Simulation summary

With PBEsol ΔSCF on r2SCAN+rVV10 geometries, we obtain for a Sb atom (in C6H18ClGaSbSi2; bonded to Ga and 2 Si) of the adsorbed product of the step O-GaCl2* + Sb(SiMe3)3 → O-GaCl(Sb(SiMe3)2)* + SiMe3Cl (earlier: GaCl3 monomer binds at O-H and loses Cl as HCl) on α-cristobalite SiO2(101) with 4.9 single silanols per nm² (coverage 0.61 per nm²) (remark: not checked against measurements; the product may have lower forms; less sure, as electrons probably drifted into a level that the hole pulls down) a core-level Sb 3d5/2 binding-energy shift (relative to Sb bonded to 3 Si in gaseous Sb(SiMe3)3) of 0.39 eV.